DFT results

WOs2 in C2/m
functional: r2SCAN
energy of formation: 0.0 eV per atom

Heusler Ni₂NbAl
functional: r2SCAN
energy of formation: -0.5 eV per atom

TiC/HfO₂ (1.8 nm)/SiO₂ (0.7 nm) with 2 C in the oxygen plane and 4 Al in the contact plane
functional: LDA
threshold voltage: -0.670 V
log10 of the gate leakage: 0.253 A/cm²
channel charge: 22.8 10¹²/cm²
effective work function: 3.53 eV
work of separation: 6.42 J/m²

germanium arsenide in I4mm
functional: r²SCAN+rVV10
volume: 20 Å³ per atom

cadmium tellurate in P2₁/c
functional: HSE06
calculated least direct gap: 2.14 eV

GaAlSeS2 in P-3m1
functional: HSE06
calculated band gap: 2.7 eV

Ga-doped Si (10^20 cm⁻³) grown at 950 °C
functional: HSE (25% exact exchange in Si, 33% in Ge) defect energies with mass action
log10 of the holes per cm³: 20.00
log10 of the compensating charge per cm³: 14.56
log10 of the solubility per cm³: 19.61
supersaturation: 0.196 eV

Al-doped 4H-SiC (10^20.7 cm⁻³) grown at 2200 °C with an anion share of 0.9
functional: r²SCAN
log10 of the holes per cm³: 20.70
acceptor level: 0.160 eV
supersaturation: 0.0636 eV

KLuSnO₄ in Pmmn
functional: r²SCAN+rVV10
density: 5.66 g/cm³
energy above competing phases: 89 meV/atom
cohesive energy: 5.46 eV/atom

Ac2PbSb in R-3m
functional: r2SCAN
energy of formation: -1.0 eV per atom

La₂RhGa in Amm2
functional: r2SCAN
volume: 26 Å³ per atom

α-zinc pyrovanadate in C2/c
functional: DD-r²SCANH with spin-orbit coupling
excess of the least direct gap over the band gap by DD-r2SCANH: 0.11 eV